compound; symmetry; case; method; remark; result; experimental value
K₄Fe₂O₅(011) surface; #14; O-terminated, with K beneath, from the bulk band edges; HSE06; -; electron affinity (EA) -0.15 eV; -
Ba₂Sr₃InAl₅(0001) surface; #187; terminated by a half layer of Ba, with Al beneath; r2SCAN; -; workfunction 2.43 eV; -
RbCu₂VS₄; #40; F substitutional on S, at (0.25, 0.3, 0.51) on the 4b Wyckoff position; r²SCAN with HSE06 band edges; further charges may be stable; "number of unpaired electrons per defect of charge +1 0.00; number of unpaired electrons per defect of charge 0 1"; -
UCu₂Ge₂(103) surface; #139; Cu-terminated, with Ge beneath; r2SCAN; -; outward relaxation of surface Cu atoms relative to the slab center -0.43 Å; -
K₃AuSn₄(110) surface; #59; terminated by a half layer of K, with K and Sn beneath; r2SCAN; -; outward relaxation of surface K atoms relative to the slab center -0.50 Å; -
Ba₄Mn₃O₁₀; #64; -; r²SCAN+U; -; "formation energy relative to the convex hull 0.0 meV/atom; volumetric mass density 6.08 g/cm³"; -
C₄H₂Cl₂N₄O₂; #15; F substitutional on O, site (0.02, 0.16, 0.08), multiplicity 8, Wyckoff letter f; r²SCAN+rVV10 with HSE06 band edges; -; "E(+/0) - E_VBM 0.90 eV; E_CBM - E(+/0) 2.60 eV; E(0/-) - E_VBM 2.18 eV; E_CBM - E(0/-) 1.32 eV"; -
ordered GeTe₀.₂₅Se₀.₇₅; #160; -; r²SCAN+rVV10; -; calculated bandgap energy 0.22 eV; -
fcc elemental rhodium; -; dilute Hf impurity; r2SCAN; it replaces Rh; "enthalpy of dissolution of the solute from its elemental form -2.60 eV; enthalpy of dissolution per solute atom at saturation 0.52 eV; ΔV on adding the solute 5.6 Å³ per solute atom; maximum binding energy between the solute and a neighbouring vacancy -0.01 eV"; -
wurtzite gallium mononitride; -; complex of a S substitutional on N and a native N interstitial; r2SCAN; the host may rearrange around S_N–N_i(+2); E(2+/+) - E_VBM -0.03 eV; -
CuPN2; I-42d; Cd on Cu's site; r²SCAN with HSE06 band edges; further charges may be stable; "number of unpaired electrons per defect of charge +1 0.00; number of unpaired electrons per defect of charge 0 1"; -
GaN0.923P0.077; F-43m; random alloy; HSE06; -; calculated E_gap with SO coupling 2.07 eV; -
ω-titanium(0001) surface; -; terminated by a half layer of Ti, with 2 Ti beneath; r2SCAN; -; surface energy per unit area 2.48 J/m²; Ti (phase not stated): mean surface energy 1.69 J/m² (at the melting point)
dibismuth tricarbonate (Bi₂(CO₃)₃); #199; (111) facet, terminated by 3 O, with 3 O and BiC₃O₃ beneath, from the bulk band edges; r2SCAN; -; electron affinity (EA) 3.16 eV; -
CuAu-I In₀.₅Al₀.₅As; -; Sn substitutional on In; r²SCAN+rVV10 with HSE06 band edges; -; "E(+/0) - E_VBM 1.52 eV; E_CBM - E(+/0) 0.01 eV"; -
NaCdAs; #62; antisite Na on the Cd sublattice, Δμ at the growth limit of lowest defect ΔH_f; r²SCAN with HSE06 band edges; -; defect formation energy E^f for a mid-gap Fermi level 0.12 eV; -
MgHf₂O₅; #63; neutral vacancy on the Hf sublattice, Hf-rich; r2SCAN; -; formation energy E_f 15.79 eV; -
Pb₆B₁₀O₂₁; #2; Tl substitutional on Pb, 2i site at (0.34, 0.14, 0.7); HSE06; -; "E(+/-) - E_VBM 1.32 eV; E_CBM - E(+/-) 3.04 eV"; -
AgZrO(AsO₄); #15; (110) facet, terminated by Ag (out of AgAs), with O, As (out of AgAs) and O beneath; r2SCAN; -; mean in-plane tensile surface stress 1.4 N/m; -
inverse perovskite Dy₃InN(110) surface; -; DyInN-terminated, with 2 Dy beneath; r2SCAN; -; workfunction 3.20 eV; -
GaAl₂N₃; #8; vacancy on the Al sublattice, under growth conditions most conducive to the defect, on the 2a site at (0.39, 0, 0.28); r²SCAN with HSE06 band edges; -; "defect formation energy ΔH_D,q (q = +2, E_F = E_V) 6.14 eV; defect formation energy ΔH_D,q (q = +1, E_F = E_V) 7.32 eV; defect formation energy ΔH_D,q (q = -2, E_F = E_V) 11.32 eV; defect formation energy ΔH_D,q (q = -3, E_F = E_V) 14.23 eV"; -
α-quartz silicon(IV) oxide; -; Cu hopping between interstitial positions, +1 charge state; CCSD(T) embedded in RPA+; "In this method r2SCAN's two structures are level within 0.03 eV, so they probably aren't its own minimum and saddle, and its own barrier may be higher; this method missed its lab check"; barrier height for migration in the [0 0 1] direction 0.01 eV; -
CuAlBr4; P-42c; Tm on Cu's site, in equilibrium with the phases into which the crystal would decompose; r²SCAN+rVV10 with HSE06 band edges; -; defect formation energy E^f for a mid-gap Fermi level 4.86 eV; -
Ag₂HgSnSe₄; #31; dilute Te impurity; r²SCAN+rVV10; "it replaces Se; with a chemical potential of -0.19 eV for the replaced atom"; enthalpy of dissolution of the solute from its elemental form 0.09 eV; -
Ba₂BiInSe₅(010) surface; #36; Se-terminated, with Se beneath, from the bulk band edges; HSE06; -; IP 6.12 eV; -
ordered Mg₀.₅Zn₀.₅SiAs₂; #82; -; r2SCAN; -; "shortest Si–As bond length 2.36 Å; shortest Zn–As bond length 2.49 Å; shortest Mg–As bond length 2.57 Å"; -
Ba2SmReO6; Fm-3m; (111) surface, ending in Ba over 3 O; r2SCAN; -; workfunction 2.33 eV; -
Cu₂CdSnSe₃S; #8; F substitutional on S; r²SCAN with HSE06 band edges; -; "E(+/0) - E_VBM 0.73 eV; E_CBM - E(+/0) 0.01 eV"; -
La₆Mg₂₃C(110) surface; #225; La₂Mg₁₁C-terminated, with 2 Mg beneath; r2SCAN; -; workfunction 3.38 eV; -
monoclinic zirconium(IV) oxide; #14; As substitutional on Zr, Δμ at the growth limit of lowest defect ΔH_f; r²SCAN with HSE06 band edges; -; defect formation energy E^f for a mid-gap Fermi level 1.09 eV; -
Hf3O3N2; Cmcm; N vacancy; HSE06; further charges may be stable; "E(3+/2+) - E_VBM 1.60 eV; E_CBM - E(3+/2+) 2.97 eV; E(2+/+) - E_VBM 2.06 eV; E_CBM - E(2+/+) 2.51 eV; E(+/0) - E_VBM 4.04 eV; E_CBM - E(+/0) 0.54 eV"; -
La₂MgO₄(001) surface; #64; terminated by a half layer of O, with O beneath; r2SCAN; -; surface energy per unit area 1.15 J/m²; -